{"compound": "MgSiO₃ post-perovskite", "system": "As on the Mg site, 1/6 substitution", "method": "HLE17", "cell spin magnetic moment [μ_B]": 0.999, "maximum spin magnetic moment on a single atom [μ_B]": 0.397}
{"compound": "(100) Al1 Au1 surface", "space_group": "#140", "system": "slab thickness = 13.1 Å", "method": "HSE03+SOC", "calculated energy gap [eV]": 0.00, "measured": "bulk Al1 Au1 (monoclinic B31, P21/m): band gap = 0 eV (metallic, no gap)"}
{"compound": "(100) Al1 Ca1 Ga1 Zn2 surface", "space_group": "#44", "system": "slab thickness = 8.1 Å", "method": "HSE06", "work function [eV]": 3.89}
{"compound": "ordered CdS₀.₅Se₀.₅", "space_group": "#115", "method": "HSE06", "calculated widest band gap in the vicinity of the Fermi level [eV]": 1.699, "calculated gap between the highest occupied and lowest unoccupied levels [eV]": 1.699}
{"compound": "(010) Ge1 Hf1 surface", "space_group": "#63", "system": "slab thickness = 10.0 Å", "method": "r2SCAN+D3(BJ)+SOC", "DOS near EF (about ±0.2 eV) [states/eV per atom]": 0.534}
{"compound": "Ca3 O9 Sc1 Ti2", "space_group": "#164", "method": "PBEsol", "average volume per atom [Å^3/atom]": 12.0}
{"compound": "Pt12 Sc1 Sn3", "space_group": "#123", "system": "neutral vacancy on the Pt sublattice (site 1 of 5), simulation box of 32 atoms", "method": "HISS", "DOS near EF (about ±0.4 eV) [states/eV per atom]": 0.330}
{"compound": "(112̄0) Ca2 Cu3 surface", "space_group": "#164", "system": "slab thickness = 8.2 Å", "method": "r2SCAN+rVV10", "work function [eV]": 3.36}
{"compound": "Au1 K1 S3", "space_group": "#15", "system": "neutral vacancy on the S sublattice (4-fold site), simulation box of 30 atoms", "method": "r2SCAN", "average outward relaxation of the first-neighbor shell around the defect [Å]": -0.693, "maximum atomic displacement in the host lattice [Å]": 1.129}
{"compound": "(001) Cl1 O3 Pb1 V1 surface", "space_group": "#62", "system": "slab thickness = 7.1 Å", "method": "PBEsol", "γ_surf [J/m²]": 0.21}
{"compound": "Gd1 Te2 Tl1", "space_group": "#166", "method": "mBEEF", "calculated energy gap [eV]": 0.59}
{"compound": "AgCu2Sn4", "space_group": "R-3m", "system": "(10-11) surface, 3.7 Å film", "method": "SOGGA", "remark": "doubtful", "DOS near EF (about ±0.2 eV) [states/eV per atom]": 0.483}
{"compound": "(001) Au1 Ba4 Pd1 surface", "space_group": "#15", "system": "slab thickness = 9.5 Å", "method": "HSE06", "remark": "doubtful: it includes the strain energy of another functional's geometry", "γ_surf [J/m²]": 0.30}
{"compound": "Ag2 In1 Sr2", "system": "(101) slab, approximately 9 Å thick, indexed in the unit cell of the ordered structure", "method": "PBEsol", "DOS near EF (about ±0.2 eV) [states/eV per atom]": 0.647}
{"compound": "Ag2 Au1 In1", "space_group": "#119", "method": "MS1", "remark": "doubtful: it includes the strain energy of another functional's geometry", "ΔEf [eV/atom]": -0.14}
{"compound": "(112̄0) Hg2 S1 Te2 Zn1 surface", "space_group": "#156", "system": "slab thickness = 8.7 Å", "method": "PET-MAD-S 1.6 (machine-learned potential)", "γ_surf [J/m²]": 0.20}
{"compound": "ZnSiO3", "space_group": "Pnma", "method": "LDA", "remark": "doubtful: it includes the strain energy of another functional's geometry", "ΔEf [eV/atom]": -2.41, "measured": "ZnSiO3 (phase not stated): formation enthalpy = -1260 kJ/mol, or -2.612 eV/atom (298 K)"}
{"compound": "(101) Ga6 Y1 surface", "space_group": "#125", "system": "slab thickness = 11.6 Å", "method": "HSE06", "work function [eV]": 4.04}
{"compound": "TiAgZnIn", "space_group": "P4mm", "system": "(110) surface, 8.4 Å film", "method": "r2SCAN+SOC", "remark": "doubtful: it includes the strain energy of another functional's geometry", "γ_surf [J/m²]": 1.22}
{"compound": "CdI2-type PdTe₂", "system": "Ag on the Pd site, 1/9 substitution", "method": "r2SCAN", "a-axis lattice constant [Å]": 4.094, "lattice parameter c [Å]": 5.205, "mean dopant–neighbour distance over the 6 closest atoms [Å]": 2.859, "relative variation of the volume per atom [%]": 0.772}
{"compound": "Ba3ScPb2O9", "space_group": "P-3m1", "system": "Cd substituting for Pb, 1 in 4", "method": "r2SCAN", "a-axis lattice constant [Å]": 5.978, "lattice parameter c [Å]": 7.343, "relative variation of the volume per atom [%]": -1.027}
{"compound": "Al3 Co5 Ga3", "space_group": "#44", "method": "r2SCAN", "DOS near EF (about ±0.4 eV) [states/eV per atom]": 0.431}
{"compound": "KBaSb", "space_group": "P31m", "system": "Te substituting for Sb (next to 3 Ba and 6 K), 1 in 18", "method": "HSE06", "calculated widest band gap in the vicinity of the Fermi level [eV]": 1.114, "calculated gap between the highest occupied and lowest unoccupied levels [eV]": 0.000}
{"compound": "(112̄0) La2 Ni1 O6 Ti1 surface", "space_group": "#148", "system": "slab thickness = 8.3 Å", "method": "PBEsol", "remark": "not the ground state", "γ_surf [J/m²]": 1.08}